{"compound": "cubic C", "space_group": "#227", "system": "Mg–vacancy pair, charge -1, spin 3/2, about C2h symmetry, nucleus: C with 3 C at 1.50 to 1.51 Å and 1 Mg at 2.06 Å, 2.77 Å from the atom with the most spin, mean of 2 alike", "method": "hybrid DFT (HSE06)", "remark": "the ground state is unsure", "principal ¹³C hyperfine value (smallest in size) [MHz]": 20.1, "principal ¹³C hyperfine value (middle in size) [MHz]": 20.1, "principal ¹³C hyperfine value (largest in size) [MHz]": 47.9, "core-polarization part of the isotropic ¹³C hyperfine coupling [MHz]": -10.3}
{"compound": "clean GaAs(110)", "system": "surface As atom (bonded to 3 Ga, and to F of the adsorbate; 0.4 Å below the adsorbate-free surface's top heavy atom) beside reacted XeF2 (split into Xe (with no bond to the surface), F (on Ga) and F (on As)), coverage = 0.74/nm2", "method": "r2SCAN ΔSCF on r2SCAN+rVV10 geometries", "remark": "its lab check passed, but had no case like this; its calibration, in a metal, may not carry over; other products may be lower", "core-level As 3d5/2 binding energy (from the vacuum level of the adsorbate-free surface, calibrated to one measured line) [eV]": 47.03}
{"compound": "hexagonal HfB₂", "space_group": "#191", "system": "AlB₂-type phase, stretched in the [0001] direction under uniaxial stress conditions", "method": "DFT (r2SCAN)", "shortest Hf-B distance (among the unstrained crystal's neighbours, at the highest stress) [Å]": 2.9, "longest Hf-B distance (among the unstrained crystal's neighbours, at the highest stress) [Å]": 2.90, "shortest B-B distance (among the unstrained crystal's neighbours, at the highest stress) [Å]": 1.75, "longest B-B distance (among the unstrained crystal's neighbours, at the highest stress) [Å]": 1.75}
{"compound": "amorphous mixed oxide of indium, gallium and zinc in the atomic proportions 5:1:3", "system": "O atom (neighbours Zn at 2.01 Å (which has 5 O), In at 2.10 Å (6 O), In at 2.10 Å (5 O), In at 2.27 Å (6 O)), undefected host, quenched structure no. 6, broadening width 1 eV, energies corrected to reproduce the experimental peak in ZnO", "method": "LAK with a full core hole on r2SCAN geometries", "remark": "such values missed their lab check; a learned potential made the glass", "onset of the O K-edge absorption (where the cross-section reaches 0.25 Mb) [eV]": 531.36, "centroid of the O K-edge absorption (over 528 to 548 eV) [eV]": 538.77, "peak energy of the O K-edge absorption (1st of 4 peaks) [eV]": 532.7, "peak energy of the O K-edge absorption (2nd of 4 peaks) [eV]": 537.3, "peak energy of the O K-edge absorption (3rd of 4 peaks) [eV]": 540.4, "peak energy of the O K-edge absorption (4th of 4 peaks) [eV]": 543.6}
{"compound": "beta-Ga₂O₃", "space_group": "#12", "system": "substitutional Be impurity at the Ga site adjacent to a Ga vacancy, charge -1, spin 1/2, on the Ga site with 4 O at a mean 1.84 Å and the Ga site with 6 O at a mean 2.00 Å, about C1 symmetry, nucleus: Ga with 5 O at 1.87 to 1.99 Å, part of the defect, 3.3 Å from the atom with the most spin", "method": "PBEsol on HSE06 geometries", "remark": "this charge is never the stable one; the ground state is unsure", "net spin on the atom (in its Voronoi cell) [electrons]": -0.002}
{"compound": "amorphous oxide of In and Ga in the atomic ratio 1:1", "system": "O atom (of a hydroxyl; neighbours Ga at 1.90 Å (which has 5 O), In at 2.08 Å (5 O); H at 0.966 Å; 0.97 Å from the defect) at interstitial H (charge +1; as a hydroxyl; nearest metals In at 2.5 Å, Ga at 2.5 Å, Ga at 2.7 Å, Ga at 3.1 Å and Ga at 3.1 Å), broadening width 1 eV, energies corrected to reproduce the experimental peak in ZnO", "method": "LAK with a full core hole on r2SCAN geometries", "remark": "not checked against measurements; a learned potential made the glass; includes a lasting rearrangement of the glass", "peak cross-section of the O K-edge absorption (1st of 3 peaks) [Mb]": 1.33, "peak cross-section of the O K-edge absorption (2nd of 3 peaks) [Mb]": 0.61, "peak cross-section of the O K-edge absorption (3rd of 3 peaks) [Mb]": 0.56}
{"compound": "a-InGaZnO₄ terminated by OH at an areal density of 6.9 nm⁻²", "system": "band of the torsion of OH bonded to Ga (one mode per cell) at the reacting site before the step O-H* + TiCl4 → O-TiCl3* + HCl, cell covering 1.2 square nanometres", "method": "r2SCAN+rVV10", "remark": "not checked against measurements; one small patch, and a learned potential made the glass", "infrared intensity (per cell, field normal to the surface) [km/mol]": 17}
{"compound": "interstitial Ni in amorphous ZrO₂", "system": "E_F at midgap", "method": "DFT (r2SCAN)", "remark": "not checked against measurements; a learned potential made the glass", "most stable charge state [e]": 2}
{"compound": "the reaction Ti(NH3)CpCl* → TiCpCl* + NH3* on N/Ti-terminated TiN(100)", "method": "RPBE//rev-vdW-DF2", "activation barrier from the adsorbed reactant [eV]": 0.05}
{"compound": "sapphire (Al₂O₃)", "system": "substitutional Bi impurity at the Al site, charge -1, spin 1/2, about C3 symmetry, nucleus: Al with 6 O at 1.91 to 1.93 Å, 3.12 Å from the atom with the most spin", "method": "hybrid DFT (HSE06)", "remark": "the isotropic part lacks core polarization", "isotropic ²⁷Al hyperfine coupling a [MHz]": -5.21, "axial ²⁷Al hyperfine coupling b (A∥ = a + 2b) [MHz]": 0.48}
{"compound": "heavily carbon-doped InAlP₂ (P-4m2) with 12.5% aluminum-site substitution (1.4×10²¹ cm⁻³)", "system": "ordered alloy, periodic neutral dopants, undoped r2SCAN lattice, site symmetry m, no SOC", "method": "DFT (r2SCAN)", "remark": "not checked against measurements; another form is close in energy, and other methods may prefer it", "energy of the conduction valley at 0.21 of the way from Γ to Z relative to the band edge (undoped host) [eV]": 0.134, "energy of the conduction valley at R relative to the band edge (undoped host) [eV]": 0.267}
{"compound": "Se-doped 2H-MoTe₂ (P63/mmc) with 1% of Te sites substituted (2.6×10²⁰ cm⁻³)", "system": "bulk layered material, neutral dopants in a periodic supercell, r2SCAN+rVV10 lattice constants of the pristine host", "method": "r2SCAN+rVV10", "remark": "not checked against measurements", "mean linear lattice strain if the cell were freed [%]": -0.055, "lattice strain along c if the cell were freed [%]": -0.023, "lattice strain perpendicular to c if the cell were freed [%]": -0.071, "linear lattice strain per dopant density [Å³]": -2.13, "calculated change in the band gap from the dopants' lattice strain alone [eV]": 0.001}
{"compound": "HCO adsorbed on Mo(110) precovered with 7.1 CO per nm²", "system": "1.12 nm² cell", "method": "rev-vdW-DF2", "remark": "the layer rearranges into a higher form than its reference, and a lower one may exist", "shortest bond from adsorbate C to surface Mo [Å]": 2.16, "shortest bond from adsorbate O to surface Mo [Å]": 2.10, "C-H bond length within the adsorbate [Å]": 1.10, "C-O bond length within the adsorbate [Å]": 1.40}
{"compound": "orthorhombic TiSi₂", "space_group": "#70", "system": "Ar diffusing interstitially, resting Ar substituting for Si, which is expelled, axes ordered a shortest to c longest, highest-energy transition state for diffusion in (010), Ar with 4 Ti and 6 Si nearest neighbours, displaced host Si", "method": "DFT (r2SCAN)", "shortest Ar-Ti distance [Å]": 2.46, "shortest Ar-Si distance [Å]": 2.63, "distance of Ar from the nearest ideal Si site (a vacated one) [Å]": 0.64}
{"compound": "OH-terminated α-cristobalite SiO₂(101) with 4.9 single Si-OH groups per nm²", "system": "gain peak (mostly the C-H stretch of CH3 bonded to N) in the infrared difference spectrum (after less before, reacting groups only, field normal to the surface, 20 cm-1 line width) of the step O-SiMe3* + Sn(NMe2)4 → O-Sn(NMe2)3* + SiMe3(NMe2) (earlier: SiMe3(NMe2) binds at O-H and loses NMe2 as HNMe2), cell covering 1.6 square nanometres", "method": "r2SCAN+rVV10", "remark": "not checked against measurements; the product may have lower forms", "infrared intensity gained (per cell, as that of one line of the same height) [km/mol]": 110}
{"compound": "solid Zn2(C17H32N3)2(Et)2 (C17H32N3 has SMILES CCN(CC)C(=NC1CCCCC1)[N-]C1CCCCC1)", "system": "molecular crystal, space group P-1", "method": "r2SCAN-D4//rev-vdW-DF2", "remark": "the same calculation in rev-vdW-DF2 missed its lab check on differences between like compounds; melting and decomposition are ignored; this method overstates metal-organics' vapor pressures, on average over tenfold; a very soft mode may overstate the entropy and pressure", "log10 of the vapor pressure in Pa (25 °C)": -5.6, "log10 of the vapor pressure in Pa (125 °C)": 1.1, "log10 of the vapor pressure in Pa (175 °C)": 3.3, "log10 of the vapor pressure in Pa (225 °C)": 5.1, "sublimation temperature at a vapor pressure of 1 Torr [K]": 420}
{"compound": "amorphous solid Co₃₅W₆₅", "system": "melt-quench amorphous model, starting magnetic order ferromagnetic", "method": "LDA on PBEsol geometries", "remark": "not fully relaxed; a learned potential made the glass", "mean size of an atom's magnetic moment [μB]": 0.00, "largest size of an atom's magnetic moment [μB]": 0.05}
{"compound": "In₂O₃ with an amorphous structure", "system": "O atom (bonded to 4 In; 3.02 Å from the defect) at interstitial H (charge -1; as H on metal; nearest metals In at 1.9 Å, In at 2.8 Å, In at 2.8 Å, In at 3.1 Å and In at 3.5 Å)", "method": "DFT (r2SCAN)", "remark": "such values missed their lab check; a learned potential made the glass; usually not the lowest form at this charge; the sign means little, as η is near 1", "quadrupole coupling C_Q of ¹⁷O [MHz]": 2.04, "field-gradient asymmetry η": 0.96}
{"compound": "interstitial Mg in amorphous W₅₀Si₂₀N₃₀", "system": "starting positions at the largest voids, after relaxation, mean over sites", "method": "DFT (r2SCAN)", "remark": "a learned potential made the glass", "Bader charge of Mg (at the easiest hop's saddle) [e]": 1.66, "Bader volume of Mg (at the easiest hop's saddle) [Å³]": 4.9, "magnetic moment of Mg (at the easiest hop's saddle) [μB]": 0, "distance from Mg to its nearest atom (at the easiest hop's saddle) [Å]": 2.01}
{"compound": "clean β-Si₃N₄(0001) slab", "system": "C atom (bonded to 3 H and N; C-N 1.49 Å; one of 7 alike) of intact adsorbed Sn(NMe2)4, coverage = 0.67/nm2", "method": "r2SCAN ΔSCF on r2SCAN+rVV10 geometries", "remark": "its lab check passed, but had no case like this; the surface is metastable, as it has a lower form", "core-level C 1s binding energy (from the vacuum level of the adsorbate-free surface, calibrated to one measured line) [eV]": 291.53}
{"compound": "amorphous oxide of In and Ga in the atomic ratio 1:5", "system": "O atom (bonded to 3 In and 1 Ga; 3.69 Å from the defect) at interstitial H (charge -1; as H on metal; nearest metals Ga at 1.6 Å, In at 2.0 Å, In at 3.3 Å, Ga at 3.4 Å and Ga at 3.5 Å)", "method": "DFT (r2SCAN)", "remark": "such values missed their lab check; a learned potential made the glass; usually not the lowest form at this charge", "quadrupole coupling C_Q of ¹⁷O [MHz]": 2.81, "field-gradient asymmetry η": 0.89}
{"compound": "monoclinic HfO₂", "system": "substitutional Ba impurity at the Hf site adjacent to a substitutional Ta impurity at the Hf site, charge -2, spin 1/2, about C1 symmetry, nucleus: Ta with 7 O at 1.94 to 2.35 Å, part of the defect and with the most spin", "method": "DD-PBE0 on HSE06 geometries", "remark": "transition-metal guests' couplings missed their lab check; the orbital term is left out, and may be large; the isotropic part lacks core polarization", "axial ¹⁸¹Ta hyperfine coupling b (A∥ = a + 2b) [MHz]": -70.9}
{"compound": "Ge on W's site in amorphous W50Si20N30", "system": "mean over sites", "method": "DFT (r2SCAN)", "remark": "not checked against measurements; a learned potential made the glass", "substitution energy (against bulk Ge and bulk W) [eV]": 1.50}
{"compound": "isolated Pd adatom at the A-type step (square microfacet) of Cu(111)", "method": "r2SCAN+rVV10", "energy at the step's foot relative to the terrace [eV]": -0.880}